DFT results

Crystal & Space group & Theory & Remark & Heat of formation [eV/atom] & observed \\
\hline
cubic PbTiO3 & Pm-3m & DFT-r2SCAN & doubtful: it includes the strain energy of another functional's geometry & -2.58 & PbTiO3 (macedonite, P4mm): formation enthalpy -1198.7 kJ/mol (298.15 K) \\